Computed values

With PET-OMAD-S (machine-learned potential), we obtain for In3GaSb4 (I-42m, no. 121) a bulk modulus of 43 GPa.